DFT results

[r2SCAN meta-GGA] Al3B2P5O20 (C2): formation energy = -2.7 eV/atom